DFT results

WNbS3Se (space group P3m1, #156) / LDA / formation energy -1.02 eV atom⁻¹
Al2Ga3InP2As4 (space group P1, #1), P1 chemical order, 36% hetero-pairs / PET-OMAD-S (machine-learned potential) / formation energy -0.35 eV atom⁻¹
ordered GaP0.5As0.5 (space group P3m1, #156) / PBE / formation energy -0.36 eV atom⁻¹
CoPtIr2Si4 (space group Pm, #6) / vdW-DF-C09 / formation energy -0.64 eV atom⁻¹
SnAlCo3S2 (space group R-3m, #166) / PET-OMat-S (machine-learned potential) / formation energy -0.41 eV atom⁻¹
NbHf2Sr3O9 (space group P-3m1, #164) / SevenNet-0 (machine-learned potential) / formation energy -3.16 eV atom⁻¹
CuPt2Fe (space group P4/mmm, #123) / PBEsol (remark: not the ground state) / formation energy -0.15 eV atom⁻¹
Ti2W3Si4 (space group C2/m, #12) / PBEsol / formation energy -0.28 eV atom⁻¹
YOI (space group P4/nmm) / PBE+D3(BJ) / formation energy -2.96 eV atom⁻¹
Ni2CoRu (space group F-43m, #216) / optB88-vdW (remark: doubtful: it includes the strain energy of another functional's geometry) / formation energy 0.23 eV atom⁻¹
InAg4 (space group P-6m2, #187) / PBE+D3(BJ) (remark: doubtful: it includes the strain energy of another functional's geometry) / formation energy 0.04 eV atom⁻¹
CuAgWTi (space group P4mm, #99) / PBEsol / formation energy 0.21 eV atom⁻¹
ordered Zr0.5Ti0.5Si (space group Cmmm, #65) / PBE / formation energy -0.51 eV atom⁻¹
Co3Nd2Sb4 (space group Ibam, #72) / PBE / formation energy -0.54 eV atom⁻¹
ordered Sn0.5Si0.5O2 (space group Pc, #7) / LDA / formation energy -2.37 eV atom⁻¹
Ti2SrCaO6 (space group P4/mmm, #123) / PBE (remark: doubtful: it includes the strain energy of another functional's geometry) / formation energy -3.12 eV atom⁻¹
ScTiLa2O6 (space group P4/mmm, #123) / SevenNet-0 (machine-learned potential) / formation energy -3.30 eV atom⁻¹
ordered PtGe0.125Si0.875 (space group Pm, #6) / LDA (remark: doubtful: it includes the strain energy of another functional's geometry) / formation energy -0.68 eV atom⁻¹
GaGe2SbTe5 (space group P3m1, #156) / LDA (remark: doubtful: it includes the strain energy of another functional's geometry) / formation energy -0.10 eV atom⁻¹
WSiC2 (space group P3m1, #156) / PET-OMat-S (machine-learned potential) / formation energy 0.23 eV atom⁻¹
VWSi4 (space group I41/amd, #141) / MACE-MPA-0 (machine-learned potential) / formation energy -0.40 eV atom⁻¹
Hf3WTe8 (space group Imm2, #44) / rev-vdW-DF2 / formation energy -0.48 eV atom⁻¹
CoW2 (space group Fmmm, #69) / PBEsol / formation energy 0.08 eV atom⁻¹
Zr2MoSe6 (space group C2/m, #12) / PET-OMat-S (machine-learned potential) (remark: not the ground state; doubtful: it includes the strain energy of another functional's geometry) / formation energy -0.98 eV atom⁻¹
Al2AsBi (space group P3m1, #156) / PET-OMat-S (machine-learned potential) / formation energy -0.11 eV atom⁻¹
WSnLi2O6 (space group R3, #146) / PBEsol (remark: doubtful: it includes the strain energy of another functional's geometry) / formation energy -2.09 eV atom⁻¹
ordered Mo0.75W0.25Si2 (space group Immm, #71) / LDA (remark: doubtful: it includes the strain energy of another functional's geometry) / formation energy -0.56 eV atom⁻¹
alpha-Sr2VO4 (space group I4/mmm) / PBEsol / formation energy -2.88 eV atom⁻¹
Ni9PtMn2 (space group P4/mmm, #123) / RPBE (remark: doubtful: it includes the strain energy of another functional's geometry) / formation energy -0.06 eV atom⁻¹
Ti2WHfO8 (space group Cmmm, #65) / PBEsol (remark: doubtful) / formation energy -2.87 eV atom⁻¹
CuPt-ordered GaAs0.5Sb0.5 (space group R3m, #160) / PBEsol (remark: doubtful: it includes the strain energy of another functional's geometry) / formation energy -0.18 eV atom⁻¹
Ta3Ge5 (space group P4/mmm) / PET-OMAD-S (machine-learned potential) / formation energy 0.13 eV atom⁻¹